DFT results

Compound & Case & Theory & Remark & Lower limit of the base-10 logarithm of the rate of uptake on TiN(100) relative to that on SiO$_{2}$ at 150 °C & Lower limit of the base-10 logarithm of the rate of uptake on TiN(100) relative to that on SiO$_{2}$ at 250 °C & Lower limit of the base-10 logarithm of the rate of uptake on TiN(100) relative to that on SiO$_{2}$ at 350 °C & log10 of the TiN(100)/SiO$_{2}$ uptake rate ratio, upper limit, at 150 °C & log10 of the TiN(100)/SiO$_{2}$ uptake rate ratio, upper limit, at 250 °C & log10 of the TiN(100)/SiO$_{2}$ uptake rate ratio, upper limit, at 350 °C \\
\hline
bare TiN(100) vs. amorphous SiO$_{2}$ (4.1 OH nm⁻²) & initial uptake of Mo(C6H6)2 after the inhibitor acetylacetone (enol) (100 Pa; a layer with a one-molecule gap in each cell wherever it stays), precursor at 10 Pa & transition-state theory on r2SCAN+rVV10 (no better than guessing on published processes) & this method missed its lab check on sticking probabilities; first steps on ideal surfaces, not a film's selectivity; one patch of a glass that a learned potential made; the limits are for a further step that takes 1 s or no time; the slab has a lower form; this approach missed its lab check on selectivity; uptake on SiO2 may be too low; uptake on TiN(100) is rough & -14.0 & -11.2 & -9.3 & -11.0 & -6.2 & -2.9 \\